| crystal | symmetry | theory | mean Bader basin volume (La) [Å³] | mean Bader basin volume (Sn) [Å³] | mean Bader basin volume (As) [Å³] |
|---|---|---|---|---|---|
| La$_{8}$SnAs$_{5}$ | I$\bar{4}$ | r²SCAN+rVV10 | 24.5 | 39.5 | 32.9 |